First-principles data

Boltzmann equation in r²SCAN+rVV10 predicts that Na2CaMgSb2 (#26) has a directionally averaged lattice thermal conductivity κ_L at 300 K from the r2SCAN phonon BTE of 1.32 W m⁻¹ K⁻¹, a smallest principal value of the lattice thermal conductivity tensor at 300 K from the Boltzmann transport equation with r²SCAN of 0.93 W m⁻¹ K⁻¹ and a ratio of maximum to minimum directional lattice thermal conductivity at 300 K from the Boltzmann transport equation with the r2SCAN functional of 1.64.
Boltzmann equation in r²SCAN predicts that LiCdScF6 (#163) (temperature: 300) has a directionally averaged lattice thermal conductivity κ_L at 300 K from the r2SCAN phonon BTE of 2.39 W m⁻¹ K⁻¹.
Boltzmann equation in r²SCAN predicts that K2Zn2O3 (#14) (temperature: 300) has a directionally averaged lattice thermal conductivity κ_L at 300 K from the r2SCAN phonon BTE of 3.70 W m⁻¹ K⁻¹, a smallest principal value of the lattice thermal conductivity tensor at 300 K from the Boltzmann transport equation with r²SCAN of 3.12 W m⁻¹ K⁻¹ and a ratio of maximum to minimum directional lattice thermal conductivity at 300 K from the Boltzmann transport equation with the r2SCAN functional of 1.44.
Boltzmann equation in r²SCAN gives 2H-copper aluminum oxide (#194) (temperature: 300) a directionally averaged lattice thermal conductivity κ_L at 300 K from the r2SCAN phonon BTE of 63.83 W m⁻¹ K⁻¹. As measured, CuAlO2 (delafossite, R-3m) has a thermal conductivity of 3.5 W/(m K) (298 K).
Boltzmann equation in r²SCAN predicts that RbNa2AgO2 (#58) has a directionally averaged lattice thermal conductivity κ_L at 300 K from the r2SCAN phonon BTE of 1.98 W m⁻¹ K⁻¹.
Boltzmann equation in r²SCAN+rVV10 gives CsPdSe2 (#12) (temperature: 300) a directionally averaged lattice thermal conductivity κ_L at 300 K from the r2SCAN phonon BTE of 0.60 W m⁻¹ K⁻¹, a smallest principal value of the lattice thermal conductivity tensor at 300 K from the Boltzmann transport equation with r²SCAN of 0.34 W m⁻¹ K⁻¹, a ratio of maximum to minimum directional lattice thermal conductivity at 300 K from the Boltzmann transport equation with the r2SCAN functional of 2.44, a mean relative phonon linewidth at 300 K (dispersion-corrected r2SCAN) of 3.1 % and an off-diagonal share of the phonon thermal conductivity at 300 K (r2SCAN including dispersion interactions) of 17 %.
Boltzmann equation in r²SCAN gives AgGaS2 (C222) (temperature: 300) a directionally averaged lattice thermal conductivity κ_L at 300 K from the r2SCAN phonon BTE of 0.88 W m⁻¹ K⁻¹. Measurements on AgGaS2 (chalcopyrite, I-42d) find a thermal conductivity of 1.4 W/(m K).
Boltzmann equation in r²SCAN gives Dy2O2Se (#164) (temperature: 300) a directionally averaged lattice thermal conductivity κ_L at 300 K from the r2SCAN phonon BTE of 15.26 W m⁻¹ K⁻¹, a lattice thermal conductivity along the least conductive direction at 300 K (r2SCAN) of 10.64 W m⁻¹ K⁻¹, a κ_L,max/κ_L,min (r2SCAN, 300 K) of 1.7, a mean phonon Γ/ω (r2SCAN, 300 K) of 1.0 % and a fraction of the phonon thermal conductivity carried by interband tunneling at 300 K (r2SCAN BTE) of 1 %.
Boltzmann equation in r²SCAN predicts that Na3ScCl6 (#148) (temperature: 300) has a directionally averaged lattice thermal conductivity κ_L at 300 K from the r2SCAN phonon BTE of 0.94 W m⁻¹ K⁻¹.
Boltzmann equation in r²SCAN predicts that ZnGa2TiN4 (I-42m) (temperature: 300) has a directionally averaged lattice thermal conductivity κ_L at 300 K from the r2SCAN phonon BTE of 60.68 W m⁻¹ K⁻¹, a lattice thermal conductivity along the least conductive direction at 300 K (r2SCAN) of 60.20 W m⁻¹ K⁻¹, a ratio of maximum to minimum directional lattice thermal conductivity at 300 K from the Boltzmann transport equation with the r2SCAN functional of 1.02, a ⟨Γ/ω⟩ (phonon BTE, r2SCAN, 300 K) of 0.6 % and a fraction of the phonon thermal conductivity carried by interband tunneling at 300 K (r2SCAN BTE) of 0.0 %.
Boltzmann equation in r²SCAN predicts that CaNb2O6 (Pbcn) (temperature: 300) has a directionally averaged lattice thermal conductivity κ_L at 300 K from the r2SCAN phonon BTE of 3.82 W m⁻¹ K⁻¹, a lattice thermal conductivity along the least conductive direction at 300 K (r2SCAN) of 2.84 W m⁻¹ K⁻¹, a κ_L,max/κ_L,min (r2SCAN, 300 K) of 2.0, a mean phonon Γ/ω (r2SCAN, 300 K) of 2.0 % and a fraction of the phonon thermal conductivity carried by interband tunneling at 300 K (r2SCAN BTE) of 15 %.
Boltzmann equation in r²SCAN gives RaCeN2 (P63/mmc) a directionally averaged lattice thermal conductivity κ_L at 300 K from the r2SCAN phonon BTE of 1.99 W m⁻¹ K⁻¹.
Boltzmann equation in r²SCAN+rVV10 gives strontium bromide (#62) (temperature: 300) a directionally averaged lattice thermal conductivity κ_L at 300 K from the r2SCAN phonon BTE of 0.71 W m⁻¹ K⁻¹.
Boltzmann equation in r²SCAN+rVV10 predicts that YSiTe3 (#148) (temperature: 300) has a directionally averaged lattice thermal conductivity κ_L at 300 K from the r2SCAN phonon BTE of 3.33 W m⁻¹ K⁻¹.
Boltzmann equation in r²SCAN predicts that Sr3Co(CN)3 (#176) (temperature: 300) has a directionally averaged lattice thermal conductivity κ_L at 300 K from the r2SCAN phonon BTE of 2.29 W m⁻¹ K⁻¹.
Boltzmann equation in r²SCAN gives RbIrS2 (#166) (temperature: 300) a directionally averaged lattice thermal conductivity κ_L at 300 K from the r2SCAN phonon BTE of 10.78 W m⁻¹ K⁻¹.
Boltzmann equation in r²SCAN predicts that Rb5TaCu2P4 (#2) (temperature: 300) has a directionally averaged lattice thermal conductivity κ_L at 300 K from the r2SCAN phonon BTE of 0.56 W m⁻¹ K⁻¹, a smallest principal value of the lattice thermal conductivity tensor at 300 K from the Boltzmann transport equation with r²SCAN of 0.43 W m⁻¹ K⁻¹, a ratio of maximum to minimum directional lattice thermal conductivity at 300 K from the Boltzmann transport equation with the r2SCAN functional of 1.74, a mean phonon Γ/ω (r2SCAN, 300 K) of 3.9 % and a wave-like tunneling fraction of the lattice thermal conductivity at 300 K calculated with r2SCAN of 27 %.
Boltzmann equation in r²SCAN gives BiSbO3 (Pna21) (temperature: 300) a directionally averaged lattice thermal conductivity κ_L at 300 K from the r2SCAN phonon BTE of 1.13 W m⁻¹ K⁻¹.
Boltzmann equation in r²SCAN gives TiGeO4 (Cmmm) (temperature: 300) a directionally averaged lattice thermal conductivity κ_L at 300 K from the r2SCAN phonon BTE of 19.53 W m⁻¹ K⁻¹.
Boltzmann equation in r²SCAN gives ZnBeB2O5 (P21/c) (temperature: 300) a directionally averaged lattice thermal conductivity κ_L at 300 K from the r2SCAN phonon BTE of 7.98 W m⁻¹ K⁻¹, a lattice thermal conductivity along the least conductive direction at 300 K (r2SCAN) of 6.58 W m⁻¹ K⁻¹, a κ_L,max/κ_L,min (r2SCAN, 300 K) of 1.5, a mean phonon Γ/ω (r2SCAN, 300 K) of 1.3 % and a fraction of the phonon thermal conductivity carried by interband tunneling at 300 K (r2SCAN BTE) of 5 %.
Boltzmann equation in r²SCAN gives osmium diselenide (#58) (temperature: 300) a directionally averaged lattice thermal conductivity κ_L at 300 K from the r2SCAN phonon BTE of 29.30 W m⁻¹ K⁻¹.
Boltzmann equation in r²SCAN gives SrPb4Er4Se11 (#12) (temperature: 300) a directionally averaged lattice thermal conductivity κ_L at 300 K from the r2SCAN phonon BTE of 0.82 W m⁻¹ K⁻¹, a smallest principal value of the lattice thermal conductivity tensor at 300 K from the Boltzmann transport equation with r²SCAN of 0.52 W m⁻¹ K⁻¹, a ratio of maximum to minimum directional lattice thermal conductivity at 300 K from the Boltzmann transport equation with the r2SCAN functional of 2.45, a ⟨Γ/ω⟩ (phonon BTE, r2SCAN, 300 K) of 3.1 % and a fraction of the phonon thermal conductivity carried by interband tunneling at 300 K (r2SCAN BTE) of 20 %.
Boltzmann equation in r²SCAN+rVV10 predicts that ZrIBr (P-3m1) (temperature: 300) has a directionally averaged lattice thermal conductivity κ_L at 300 K from the r2SCAN phonon BTE of 10.85 W m⁻¹ K⁻¹.
Boltzmann equation in r²SCAN+rVV10 gives Ba3MoO3N2 (#108) (temperature: 300) a directionally averaged lattice thermal conductivity κ_L at 300 K from the r2SCAN phonon BTE of 1.46 W m⁻¹ K⁻¹.
Boltzmann equation in r²SCAN gives La2ThO4Se (#123) (temperature: 300) a directionally averaged lattice thermal conductivity κ_L at 300 K from the r2SCAN phonon BTE of 6.94 W m⁻¹ K⁻¹.
Boltzmann equation in r²SCAN gives KInS2 (#166) (temperature: 300) a directionally averaged lattice thermal conductivity κ_L at 300 K from the r2SCAN phonon BTE of 2.75 W m⁻¹ K⁻¹.
Boltzmann equation in r²SCAN gives LaPaN2Se (#38) (temperature: 300) a directionally averaged lattice thermal conductivity κ_L at 300 K from the r2SCAN phonon BTE of 10.29 W m⁻¹ K⁻¹.
Boltzmann equation in r²SCAN+rVV10 gives SrSn2Se4 (#40) (temperature: 300) a directionally averaged lattice thermal conductivity κ_L at 300 K from the r2SCAN phonon BTE of 0.42 W m⁻¹ K⁻¹.
Boltzmann equation in r²SCAN gives CsNbMoN4 (#159) a directionally averaged lattice thermal conductivity κ_L at 300 K from the r2SCAN phonon BTE of 1.99 W m⁻¹ K⁻¹, a ratio of maximum to minimum directional lattice thermal conductivity at 300 K from the Boltzmann transport equation with the r2SCAN functional of 1.75 and a smallest principal value of the lattice thermal conductivity tensor at 300 K from the Boltzmann transport equation with r²SCAN of 1.60 W m⁻¹ K⁻¹.
Boltzmann equation in r²SCAN gives TlSr2NbO6 (#14) (temperature: 300) a directionally averaged lattice thermal conductivity κ_L at 300 K from the r2SCAN phonon BTE of 2.68 W m⁻¹ K⁻¹, a smallest principal value of the lattice thermal conductivity tensor at 300 K from the Boltzmann transport equation with r²SCAN of 2.55 W m⁻¹ K⁻¹ and a ratio of maximum to minimum directional lattice thermal conductivity at 300 K from the Boltzmann transport equation with the r2SCAN functional of 1.13.
Boltzmann equation in r²SCAN+D4 predicts that niobium oxide diiodide (#5) (temperature: 300) has a directionally averaged lattice thermal conductivity κ_L at 300 K from the r2SCAN phonon BTE of 10.04 W m⁻¹ K⁻¹.
Boltzmann equation in r²SCAN gives La4Y2O6Te3 (#139) (temperature: 300) a directionally averaged lattice thermal conductivity κ_L at 300 K from the r2SCAN phonon BTE of 4.47 W m⁻¹ K⁻¹ and a fraction of the phonon thermal conductivity carried by interband tunneling at 300 K (r2SCAN BTE) of 5 %.